Mn5W4 [P-3m1] by PET-OMat-S (machine-learned potential) => bulk modulus 210 GPa
Mg4S2SeTe [P3m1] by PET-MAD-S 1.6 (machine-learned potential) => energy of formation -1.44 eV per atom